Simulation summary

With LDA, we obtain for layered hexagonal (held flat) AlN with Mg on 16.7% of the cation sites and Zr on 16.7% of the cation sites (clamped to the wurtzite phase's (0001) plane at -1% biaxial strain, one quasi-random Al32Mg8Zr8N48 cell) (remark: not checked against measurements) an energy relative to the wurtzite film of 285.7 meV per formula unit.